Substitutional In on the Cu site (site 1 of 2) in kesterite-type CZGeS (1/8 substitution) was studied in MACE-MPA-0 (machine-learned potential), where its substitutional energy equals 1.00 eV.

Substitutional Gd on the Nb site in Nb₃S₄ [No. 176] (1/12 substitution) was studied in DFT (r2SCAN), where its substitutional energy equals -1.15 eV.

Within DFT (LDA), substitutional N on the S site (site 5 of 7) in Mo₂W₃S₇Se₃ [No. 8] (1/14 substitution) (remark: doubtful: it includes the strain energy of another functional's geometry) is found to have a substitutional energy of 1.14 eV.

Ge substituting for Cu in Pt7Cu [Fm-3m] (1 in 4) was studied in DFT (r2SCAN) (remark: doubtful), where its substitutional energy equals -0.27 eV.

Ti substituting for Sc in Sc2Zr3N4 [P-3m1] (1 in 8) was studied in DFT (r2SCAN) (remark: doubtful), where its substitutional energy equals 0.86 eV.

Substitutional P on the Te site (site 3 of 4) in Cd₅MgS₂Te₄ [No. 156] (1/12 substitution) was studied in PET-OMat-S+D3(BJ) (machine-learned potential), where its substitutional energy equals 1.09 eV.

Within SevenNet-l3i5 (machine-learned potential), Mg substituting for Hg in Cu2HgSnTe4 [I-42m] (1 in 4) is found to have a substitutional energy of -1.31 eV.

Substitutional Li on the Zn site in Al₆Zn₂Fe [No. 157] (1/12 substitution) was studied in SevenNet-l3i5 (machine-learned potential), where its substitutional energy equals 0.15 eV.

Within MACE-MPA-0 (machine-learned potential), substitutional Bi on the Al site in AlTa₃C₂ [No. 194] (1/8 substitution) is found to have a substitutional energy of 2.11 eV.

Substitutional In on the Sc site (5-fold site) in Sc₅Te₃ [No. 162] (1/30 substitution) was studied in r²SCAN+SOC (remark: doubtful: it includes the strain energy of another functional's geometry), where its substitutional energy equals 0.86 eV.

Within LAK, substitutional Ge on the Al site (9-fold site) in Al₁₆Rh₇Ti₆ [No. 225] (1/16 substitution) (remark: doubtful: it includes the strain energy of another functional's geometry) is found to have a substitutional energy of 0.21 eV.

Cd substituting for Sb in Nb5Ge2Sb [Fmmm] (1 in 4) was studied in rev-vdW-DF2 (remark: doubtful: it includes the strain energy of another functional's geometry), where its substitutional energy equals 1.13 eV.

Within HSE06+D3(BJ), substitutional Ga on the Hf site in CdI2-type hafnium(IV) sulfide (1/9 substitution) is found to have a substitutional energy of 5.25 eV.

Substitutional Se on the S site (next to 1 Ga and 3 Rh) in GaRh₅S₈ [No. 22] (1/16 substitution) was studied in rMS-RPBEl (remark: doubtful: it includes the strain energy of another functional's geometry), where its substitutional energy equals 0.20 eV.

Substitutional Li on the Na site in Pb₂AlNaO₆ [No. 146] (1/4 substitution) was studied in SCAN (remark: doubtful: it includes the strain energy of another functional's geometry), where its substitutional energy equals -0.51 eV.

Within DFT (PBEsol), Mn substituting for Hf in Hf2Ta3Nb3C8 [C2/m] (1 in 4) is found to have a substitutional energy of 3.56 eV.